Computed values

We ran PBE+D3 on the (0001) surface of beta-Ge3N4 (P63/m) (7.8 Å film) and found that its ionization potential is 5.90 eV.